compound & space group & system & theory & remark & result \\
\hline
Bi3InO6 & R-3 & (21-34) surface, ending in O over O and Bi2O, from the bulk band edges & HSE & - & electron affinity 2.18 eV \\
monoclinic Cd$_2$Ge$_2$As$_3$P & C2 & Cd-site vacancy (VCd), in the growth that favours it most & r²SCAN+rVV10 with HSE06 band edges & further charges may be stable & formation energy with Fermi level in mid gap 1.53 eV \\
Na4AuTl & Fmmm & (001) surface, ending in half a plane of Na over Tl & r²SCAN & - & surface energy 0.48 J/m² \\
stannite Ag$_2$CdGeSe$_4$ & I$\bar{4}$2m & Sb incorporated on the Ge sublattice (SbGe) & r²SCAN+rVV10 with HSE06 band edges & - & emission width at 300 K (hole capture at charge 0) 0.29 eV \\
rhombohedral Pt$_2$Te$_3$ & R$\bar{3}$m & dilute limit of W doping & r²SCAN+rVV10 & it replaces Pt; with a chemical potential of -0.31 eV for the replaced atom & heat of solution from its element 1.66 eV \\
clinopyroxene CaZnGe$_2$O$_6$ & C2/c & Li incorporated on the Ca sublattice (LiCa) & r²SCAN with HSE06 band edges & further charges may be stable & zero phonon line (electron capture at charge 0) 3.51 eV; relaxation energy (electron capture at charge 0) 1.08 eV; mean phonon energy (electron capture at charge 0) 58 meV; lower bound on the Huang Rhys factor (electron capture at charge 0) 18.4; classical barrier to nonradiative capture (electron capture at charge 0) 1.38 eV; emission peak if radiative (electron capture at charge 0) 2.44 eV \\
rhombohedral Sr$_4$PtO$_6$ & R$\bar{3}$c & (10$\bar{1}$1)-oriented surface, terminated by Sr over O, from the bulk band edges & HSE & - & electron affinity 0.70 eV \\
tetragonal Ni$_3$Pt & I4/mmm & (112)-oriented surface, terminated by Ni$_3$Pt over Ni$_3$Pt & r²SCAN & - & outer atoms move out from slab middle (Ni) -0.02 Å; outer atoms move out from slab middle (Pt) 0.00 Å \\
cubic ordered Ga$_{0.75}$Al$_{0.25}$N & P$\bar{4}$3m & N-on-Al antisite (NAl) & r²SCAN with HSE06 band edges & - & zero phonon line (hole capture at charge 0) 2.30 eV; relaxation energy (hole capture at charge 0) 1.31 eV; mean phonon energy (hole capture at charge 0) 36 meV; lower bound on the Huang Rhys factor (hole capture at charge 0) 36.6; classical barrier to nonradiative capture (hole capture at charge 0) 0.19 eV; emission peak if radiative (hole capture at charge 0) 0.99 eV \\
tetragonal BaNb$_4$O$_6$ & P4/mmm & dilute limit of Ni doping & r²SCAN & it replaces Nb & heat of solution at saturation 2.41 eV; change of volume -5.5 Å³ per solute atom; solute moment 1.0 μB \\
polar orthorhombic ZrO$_2$ & - & N incorporated on the O sublattice (NO), site 4a at 0.13 0.43 0.36 & r²SCAN with HSE06 band edges & further charges may be stable & transition level above valence band (+3/+2) 1.52 eV; transition level below conduction band (+3/+2) 3.98 eV; transition level above valence band (+2/0) 1.73 eV; transition level below conduction band (+2/0) 3.77 eV; transition level above valence band (0/-1) 2.21 eV; transition level below conduction band (0/-1) 3.29 eV \\
orthorhombic ordered Hf$_{1.5}$Zr$_{1.5}$In & Pmmm & (001)-oriented surface, terminated by 2 Hf over ZrIn and, on the other side, terminated by ZrIn over HfZr & r²SCAN & - & mean surface energy 1.81 J/m²; mean tensile surface stress averaged over directions 2.1 N/m \\